formula  system  functional  remark  result
clean Si(001) 2×1  reaction SiH3CH3(g) → SiH2CH3* + H* (dissociative adsorption; SiH2CH3 goes to the Ge atom and H to the Si atom) at neighbouring atoms of two dimers in one row (bare Si and bare Ge), 2.36 nm² supercell  RPBE//r2SCAN+rVV10  not checked against measurements  E_ads before reaction (negative = bound) 0.00 eV
otherwise H-saturated Ge(110)  reaction Si4H10(g) → Si2H5* + Si2H5* (dissociative adsorption) at two bonded surface atoms (bare Ge and bare Ge), 1.36 nm² supercell  rev-vdW-DF2//r2SCAN+rVV10  not checked against measurements  E_ads before reaction (negative = bound) -0.56 eV; ΔE_rxn from the separated reactants to the product -1.65 eV
(0001) LaF3  ligand transfer F* + AlCl(CH3)2 → CH3* + AlFCl(CH3), which hands CH3 to a top La atom (originally bonded to 9 F), 1.33 nm² supercell  HSE06-D3(BJ)//r2SCAN+rVV10  not checked against measurements  E_ads before reaction (negative = bound) -2.01 eV; reaction energy from the separated reactants to the separated products 1.02 eV; reaction energy with products still adsorbed, relative to the separated reactants 0.01 eV; desorption energy of the gaseous reaction product 1.01 eV
otherwise H-covered 4H-SiC(000-1)  reaction SiH2(g) + CH3* → CH2(SiH3)* (insertion in a surface bond) at a surface C atom, a neighbouring C bears H, 0.98 nm² cell  rev-vdW-DF2//r2SCAN+rVV10  not checked against measurements; a structure isn't fully relaxed  E_ads before reaction (negative = bound) -0.49 eV; ΔE_rxn from the separated reactants to the product -2.22 eV
SnF4(001)  ligand transfer F* + TiCl4 → Cl* + TiFCl3, which hands Cl to a top Sn atom (originally bonded to 6 F), 1.65 nm² cell  rev-vdW-DF2//r2SCAN+rVV10  not checked against measurements  E_ads before reaction (negative = bound) -0.25 eV; reaction energy from the separated reactants to the separated products -0.54 eV; reaction energy with products still adsorbed, relative to the separated reactants -0.90 eV; desorption energy of the gaseous reaction product 0.36 eV
α-cristobalite SiO2(101) with 4.9 Si-H per nm²  etch step (*O)3SiH + HF(g) → (*O)3SiF + H2(g) (HF replacing H), cell area 1.63 nm²  HSE06-D3(BJ)//r2SCAN+rVV10  not checked against measurements  adsorption energy E_ads before reaction (negative = exothermic) -0.26 eV; reaction energy from separated reactants to separated products -1.33 eV; relative energy of the adsorbed product state (separated reactants = 0) -1.40 eV; energy required to desorb the volatile reaction product 0.08 eV
bare amorphous Al2O3  ligand transfer O* + SiF4 → O-SiF3* + F*, which hands F to a top Al atom (originally bonded to 3 O), 1.11 nm² cell  RPBE//r2SCAN+rVV10  not checked against measurements; one patch of a glass that a learned potential made  E_ads before reaction (negative = bound) -1.13 eV; ΔE from the separated reactants to the product -1.33 eV; E_rxn at the lowest-energy site found, separated reactants → product -1.42 eV
β-Si3N4(0001) terminated with 6.0 NH2/nm² and 6.0 NH/nm²  etch step (*N)2(*NH)Si(NH2) + HF(g) → (*N)2SiF(NH2)···*NH2 (HF adding across the Si-N back bond (to *NH)), 1.50 nm² supercell  HSE06-D3(BJ)//r2SCAN+rVV10  not checked against measurements  E_ads before reaction (negative = bound) -0.72 eV; ΔE from the separated reactants to the product 0.38 eV
clean Si(001)-2×1 with −3.0% in-plane biaxial strain  reaction AsH3(g) → AsH2* + H* (dissociative adsorption) at the two atoms of one dimer (bare Si and bare Si), 2.22 nm² supercell  rev-vdW-DF2//r2SCAN+rVV10  not checked against measurements  E_ads before reaction (negative = bound) -0.85 eV; ΔE_rxn from the separated reactants to the product -2.22 eV
NH2/H-terminated AlN(10-10), with one NH2 per surface Al and one H per surface N  reaction N-H* + ZnEt2 → N-ZnEt* + C2H6 (first ligand exchange), 0.93 nm² supercell  r2SCAN+rVV10  not checked against measurements  E_ads before reaction (negative = bound) -0.76 eV; reaction energy from separated reactants to separated products -1.55 eV; reaction energy at the most stable site found, from separated reactants to separated products -1.63 eV; energy change from separated reactants to products still adsorbed on the surface -1.84 eV; energy cost of desorbing the gaseous product from the surface 0.29 eV
otherwise H-terminated Si(001)-(2×1)  reaction Si2H6(g) → SiH3* + SiH3* (dissociative adsorption; SiH3 goes to the As atom and SiH3 to the Si atom) at the two atoms of one dimer (bare Si and bare As), 2.36 nm² supercell  RPBE//r2SCAN+rVV10  not checked against measurements  E_ads before reaction (negative = bound) 0.29 eV; ΔE_rxn from the separated reactants to the product 0.17 eV
(111) CaF2  ligand transfer F* + BCl3 → Cl* + BFCl2, which hands Cl to a top Ca atom (originally bonded to 7 F), 1.52 nm² supercell  RPBE//r2SCAN+rVV10  not checked against measurements  E_ads before reaction (negative = bound) -0.15 eV; reaction energy from the separated reactants to the separated products -0.53 eV; reaction energy with products still adsorbed, relative to the separated reactants -0.30 eV; desorption energy of the gaseous reaction product -0.23 eV
bare anatase TiO2(101) surface  etch step CH3Cl(g) → CH3 (on 1 O) + Cl (on 1 Ti) (CH3Cl breaking its C-Cl bond), 1.16 nm² supercell  rev-vdW-DF2//r2SCAN+rVV10  not checked against measurements  E_ads before reaction (negative = bound) -0.51 eV; ΔE from the separated reactants to the product -0.65 eV